DFT results

PBEsol run on ordered VS₁.₅Se₀.₅, ultrathin sheet finished: average nearest-neighbor distance = 2.356 Å, z_max − z_min of the atomic positions = 3.139 Å, a = 3.163 Å, lattice parameter b = 5.480 Å, mean V-site bond distance (CN = 6) = 2.373 Å
PBEsol run on hexagonal CaHfAu₁₀ intermetallic in #191, keeping the CaHfPd₁₀ lattice finished: average nearest-neighbor distance = 2.668 Å, mean distance between the Au site and its first-shell neighbors = 2.719 Å
PBE run on CdHgBeTe3 in P3m1, +1.5% uniaxial strain along [1-100], other dimensions held finished: average nearest-neighbor distance = 2.664 Å, d_min(Te–first shell) = 2.428 Å, distance from tellurium to the furthest atom in its first coordination sphere = 2.848 Å
PBEsol run on trigonal Cu₂GaAlO₄ (copper gallium aluminum oxide) in #164, +2% biaxial strain parallel to (0001), zero out-of-plane strain finished: average nearest-neighbor distance = 1.888 Å, d_min(Al–first shell) = 1.956 Å, distance from aluminum to the furthest atom in its first coordination sphere = 1.956 Å
rev-vdW-DF2 run on monoclinic SrSn₃O₄ (strontium tin oxide) in #8, keeping the BaSn₃O₄ lattice finished: average nearest-neighbor distance = 2.177 Å, mean Sr-site bond distance (CN = 5) = 2.526 Å
PBE+D3(BJ) run on trigonal NbSn₂S₃Se₃ in #156, -4.5% biaxial strain parallel to (0001), zero out-of-plane strain finished: average nearest-neighbor distance = 2.560 Å, d_min(Sn–first shell) = 2.526 Å, distance from tin to the furthest atom in its first coordination sphere = 2.625 Å
PBE+D3(BJ) run on hexagonal ordered W₀.₇₅Mo₀.₂₅S₂ in #187, -4.5% biaxial strain parallel to (0001), zero out-of-plane strain finished: average nearest-neighbor distance = 2.378 Å, d_min(W–first shell) = 2.381 Å, distance from tungsten to the furthest atom in its first coordination sphere = 2.381 Å
PBEsol run on cubic HgSe (mercury selenide) in #225, keeping the PbSe lattice finished: average nearest-neighbor distance = 3.051 Å, mean Hg-site bond distance (CN = 6) = 3.051 Å
r2SCAN run on hexagonal La₂TiN₂S₂ in #187, keeping the La₂ZrN₂S₂ lattice finished: average nearest-neighbor distance = 2.495 Å, mean Ti-site bond distance (CN = 3) = 2.144 Å
PBEsol run on rock-salt SrSe in Fm-3m, +2.4% uniaxial strain along [001], other dimensions held finished: average nearest-neighbor distance = 3.098 Å, d_min(Sr–first shell) = 3.098 Å, distance from strontium to the furthest atom in its first coordination sphere = 3.172 Å
PBEsol run on trigonal ordered MgSe₀.₇₅Te₀.₂₅ in #156, uniaxial [11̄00] strain of +1.6%, laterally clamped finished: average nearest-neighbor distance = 2.606 Å, d_min(Mg–first shell) = 2.584 Å, distance from magnesium to the furthest atom in its first coordination sphere = 2.810 Å
r2SCAN run on CaGa2H2 in P-3m1, on the lattice of BaGa2H2 (remark: doubtful) finished: average nearest-neighbor distance = 1.899 Å
PBE run on tetragonal CuO (copper oxide) in #131, +3% biaxial strain parallel to (001), zero out-of-plane strain finished: average nearest-neighbor distance = 1.999 Å, d_min(Cu–first shell) = 1.999 Å, distance from copper to the furthest atom in its first coordination sphere = 1.999 Å
PBE run on HfZrSe₂Te₂, ultrathin sheet, ε_biax = +2.4% in plane finished: average nearest-neighbor distance = 2.770 Å, z_max − z_min of the atomic positions = 3.279 Å, d_min(Se–first shell) = 2.682 Å, distance from selenium to the furthest atom in its first coordination sphere = 2.716 Å
PBE run on rhombohedral NaLiNb₂O₆ (sodium lithium niobium oxide) in #146, +1.6% biaxial strain parallel to (112̄0), zero out-of-plane strain finished: average nearest-neighbor distance = 1.957 Å, d_min(Na–first shell) = 2.374 Å, distance from sodium to the furthest atom in its first coordination sphere = 2.554 Å
PBEsol run on monoclinic ordered In₀.₅Al₁.₅O₃ in #8, keeping the InGa₃O₆ lattice finished: average nearest-neighbor distance = 1.857 Å, mean distance between the Al site and its first-shell neighbors = 1.911 Å
PBEsol run on trigonal CdAs₂O₆ in #162, +3% biaxial strain parallel to (0001), zero out-of-plane strain finished: average nearest-neighbor distance = 1.936 Å, d_min(As–first shell) = 1.882 Å, distance from arsenic to the furthest atom in its first coordination sphere = 1.882 Å
PBE run on monoclinic ZrCS in #12, +2% biaxial strain parallel to (001), zero out-of-plane strain finished: average nearest-neighbor distance = 1.930 Å, d_min(Zr–first shell) = 2.318 Å, distance from zirconium to the furthest atom in its first coordination sphere = 2.768 Å
r2SCAN run on monoclinic Nb₃AsP₂ in #8, +2% biaxial strain parallel to (010), zero out-of-plane strain finished: average nearest-neighbor distance = 2.582 Å, d_min(P–first shell) = 2.554 Å, distance from phosphorus to the furthest atom in its first coordination sphere = 2.604 Å
PBE+D3(BJ) run on PtO2 in P63mc, -3% uniaxial strain along [1-100], other dimensions held finished: average nearest-neighbor distance = 2.027 Å, d_min(Pt–first shell) = 2.026 Å, distance from platinum to the furthest atom in its first coordination sphere = 2.039 Å
PBEsol run on KNbO3 in Amm2, -2.25% biaxial strain in the (100) plane, other dimensions held finished: average nearest-neighbor distance = 2.087 Å, d_min(O–first shell) = 1.907 Å, distance from oxygen to the furthest atom in its first coordination sphere = 1.983 Å
PBE run on trigonal RuRhCo₈ intermetallic in #156, uniaxial [112̄0] strain of +2%, laterally clamped finished: average nearest-neighbor distance = 2.498 Å, d_min(Rh–first shell) = 2.584 Å, distance from rhodium to the furthest atom in its first coordination sphere = 2.622 Å
PBEsol run on tetragonal Pt₂ZnAg intermetallic in #123, -3% biaxial strain parallel to (001), zero out-of-plane strain finished: average nearest-neighbor distance = 2.706 Å, d_min(Ag–first shell) = 2.706 Å, distance from silver to the furthest atom in its first coordination sphere = 2.712 Å
PBEsol run on monoclinic Ge₂Bi₂SeTe₄ in #8, +3% biaxial strain parallel to (001), zero out-of-plane strain finished: average nearest-neighbor distance = 2.816 Å, d_min(Se–first shell) = 2.805 Å, distance from selenium to the furthest atom in its first coordination sphere = 3.119 Å